ZrTi6SnSi3 in R3m was studied in DFT-PBEsol, where its density of states within about 0.4 eV of the Fermi energy equals 0.923 states/eV per atom and its ΔE_mix vs. R-3m ZrTi6Sn4 and R-3m ZrTi6Si4 equals -5.122 meV/atom.

Within PBEsol+DMFT, a neutral Fe-on-Al antisite in Fe2ZnAl in I4/mmm (36-atom cell) is found to have a long-time d-shell moment in the paramagnet (maximum over sites) of 2.065 μB and a maximum equal-time d-shell moment of 2.459 μB.

geikielite (MgTiO3) in R-3 was studied in DFT-HSE06, where its calculated maximum gap around the Fermi energy equals 5.253 eV and its calculated E_gap (HOMO-LUMO) equals 5.253 eV. In the lab, it shows a band gap of 3.7 eV (geikielite).

Ca4Cu in P-1 was studied in rev-vdW-DF2, where its density of states within about 0.4 eV of the Fermi energy equals 0.945 states/eV per atom.